Simulation summary

BaCaTi2O6 (space group Imm2) (+2% biaxial strain in the (100) plane) was studied in B3LYP, where its calculated minimum direct band gap equals 4.119 eV.
Ga2AlSb3 (space group P3m1) was studied in LDA, where its unit cell dimension a equals 4.303 Å, its c lattice constant equals 10.53 Å, its volumetric mass density equals 5.229 g/cm3 and its nearest-neighbor distance averaged over all atoms equals 2.629 Å.